DFT results

Ga2SSe2 (space group Cm) / r2SCAN / direction-averaged hole mass mh (harmonic mean): 0.818 mₑ